We ran DFT-PBEsol on the Eu-Ca compound EuCa6 (space group R-3) and found that its lattice parameter a is 16.13 Å, its c-axis lattice parameter is 3.715 Å, its mass per unit volume is 2.336 g cm⁻³, its nearest-neighbor distance averaged over all atoms is 3.715 Å, its shortest bond length from Eu to its first coordination sphere is 3.715 Å and its distance from Eu to its farthest first-shell neighbor is 3.725 Å.
When the Ca-Eu-Bi compound Ca3EuBi16 (space group Imm2) is calculated with PBE+U, the lattice parameter a is 5.254 Å, the b-axis lattice constant is 13.77 Å and the c-axis lattice parameter is 17.84 Å.